InBiO2 (P63/mmc); SevenNet-0 (machine-learned potential); minimum optical phonon frequency ω_min at the Γ point (imaginary modes negative) 22.04 1/cm